First-principles data

beta-PtO₂ [No. 58], (110)-oriented surface, 6.4 Å thick film by SevenNet-l3i5 (machine-learned potential) → surface energy σ 0.98 J/m^2
Mg₂RhIn₃ [No. 51], neutral antisite Mg on the In sublattice (MgIn) (8-fold site), relative to the pure elements, supercell of 24 atoms by r2SCAN meta-GGA → formation enthalpy 0.29 eV